Computed values

According to r2SCAN meta-GGA, Sc3Cu2Zn9 (space group Immm) has an interband ε_2 at 3 eV of 9.5 and an interband ε_2 at 5 eV of 8.2. At the r2SCAN meta-GGA level, AcRh3Sn2 (space group P6/mmm) shows an interband ε_2 at 0.5 eV of 56, an interband ε_2 at 0.75 eV of 35, an interband ε_2 at 1 eV of 28, an interband ε_2 at 1.25 eV of 21, an interband ε_2 at 1.5 eV of 20 and an interband ε_2 at 2 eV of 17. According to r2SCAN+rVV10, Fr2TlAgI6 (space group Fm-3m) has an interband ε_2 at 0.5 eV of 6.4, an interband ε_2 at 0.75 eV of 8.5, an interband ε_2 at 1 eV of 7.6, an interband ε_2 at 1.25 eV of 5.1, an interband ε_2 at 1.5 eV of 4.0 and an interband ε_2 at 2 eV of 1.7. At the r2SCAN meta-GGA level, Mg3In2Bi (space group P4/mmm) shows an interband ε_2 at 3 eV of 7.9 and an interband ε_2 at 5 eV of 2.8. According to r2SCAN meta-GGA, Y3Rh8Pt (space group R-3m) has an interband ε_2 at 3 eV of 16 and an interband ε_2 at 5 eV of 6.7. At the r2SCAN meta-GGA level, TiCuAg (space group P4/nmm) shows an interband ε_2 at 0.5 eV of 63, an interband ε_2 at 0.75 eV of 77, an interband ε_2 at 1 eV of 44, an interband ε_2 at 1.25 eV of 36, an interband ε_2 at 1.5 eV of 35 and an interband ε_2 at 2 eV of 26. At the r2SCAN meta-GGA level, Ti2Mn2Ir2GaGe (space group P-4m2) shows an interband ε_2 at 3 eV of 23 and an interband ε_2 at 5 eV of 14. At the r2SCAN+rVV10 level, CaGa2Sb2 (space group R-3m) shows an interband ε_2 at 0.5 eV of 0.01, an interband ε_2 at 0.75 eV of 0.34, an interband ε_2 at 1 eV of 1.8, an interband ε_2 at 1.25 eV of 2.7, an interband ε_2 at 1.5 eV of 4.2 and an interband ε_2 at 2 eV of 10. According to r2SCAN meta-GGA, LaCu2In5 (space group Immm) has an interband ε_2 at 3 eV of 15 and an interband ε_2 at 5 eV of 4.5. At the r2SCAN meta-GGA level, Mo2Ru6B (space group Fm-3m) shows an interband ε_2 at 0.5 eV of 74, an interband ε_2 at 0.75 eV of 56, an interband ε_2 at 1 eV of 58, an interband ε_2 at 1.25 eV of 77, an interband ε_2 at 1.5 eV of 72 and an interband ε_2 at 2 eV of 43. According to r2SCAN meta-GGA, Sr2Cu3ZnSb4 (space group P-4m2) has an interband ε_2 at 0.5 eV of 20, an interband ε_2 at 0.75 eV of 9.3, an interband ε_2 at 1 eV of 6.7, an interband ε_2 at 1.25 eV of 6.7, an interband ε_2 at 1.5 eV of 6.9 and an interband ε_2 at 2 eV of 11. At the r2SCAN meta-GGA level, SrCu8P4 (space group I4/m) shows an interband ε_2 at 3 eV of 14 and an interband ε_2 at 5 eV of 6.8.